Computed values

At the r2SCAN level, interstitial Ta in Al3Ta (space group I4/mmm) (D022 structure) (remark: not checked against measurements; its lowest form is Ta on Al's site plus Al interstitial) shows an effective formation energy (stoichiometric crystal at 300 °C) of 5.46 eV and a binding energy (positive if they attract) (Ta on Al's site and Al interstitial) of 0.07 eV. According to HSE06, polar orthorhombic Hf₀.₅Zr₀.₅O₂ (space group 29) with a cation-site Ge fraction of 3.12% (stress-free, one quasi-random Zr16Hf15GeO64 cell) (remark: not checked against measurements) has a lattice constant a of 5.271 Å, a lattice constant b of 5.035 Å and a lattice constant c of 5.066 Å. At the HSE06+D3(BJ)//r²SCAN+rVV10 level, Bi_6 cluster on Si(111):H with each top-layer Si atom bonded to one H (lowest form found, unreacted with the surface) (remark: the same calculation in r2SCAN+rVV10 missed its lab check) shows a binding energy per atom against free atoms (positive if bound) of 2.24 eV and an energy to split into adsorbed clusters of 4 and 2 atoms of 1.63 eV. At the ωB97M-V//r²SCAN+rVV10 with a CCSD(T) cluster correction level, the reaction O-H* + (O)2AlCl* → (O)3Al* + HCl (later ligand exchange; following O-H* + AlCl3 → O-AlCl2* + HCl and then O-H* + O-AlCl2* → (O)2AlCl* + HCl; the grafted Al is bonded to two O and one OH of the surface) on amorphous SiO₂ with 4.1 OH/nm² (1.45 nm² cell) (remark: r2SCAN+rVV10 missed its lab check on barriers; one patch of a glass that a learned potential made) shows an activation barrier of 1.06 eV, a reverse barrier (from the adsorbed products) of 0.03 eV and an overall barrier (largest rise from any state to a later one, desorption included) of 1.43 eV. At the B2GP-PLYP-D3(BJ)//ωB97X-D3(BJ) level, electron ionization of gaseous WF(NH₂) with neutral loss of WF to leave NH₂⁺ and 2 free electrons (remark: not checked against measurements; a ground state's spin is unsure) shows a thermochemical threshold energy at 0 K of 15.70 eV. At the rev-vdW-DF2//r²SCAN+rVV10 level, HfCl4 adsorbed on a full inhibitor layer of CF3COOH (bound by CF3COOH → C2OF3* + O* + ½ H2; 3.4 per nm²), less one molecule per cell, on bare W(110) (1.48 nm² cell) (remark: not checked against measurements) shows a molecular adsorption energy (negative if bound) of -1.14 eV. At the PBEsol level, rock salt Al0.83Sc0.17N with Ga on 33.3% of the cation sites (stress-free, one quasi-random Al24Ga16Sc8N48 cell) shows a lattice constant a of 4.188 Å. According to HSE06 on r²SCAN+rVV10 geometries, monolayer PtSe₂ on monolayer SnS₂ in antiparallel AbC BaC stacking (sites lettered from the bottom, anions in capitals, strained to a common lattice) (remark: not checked against measurements) has a calculated band gap of 0.9 eV.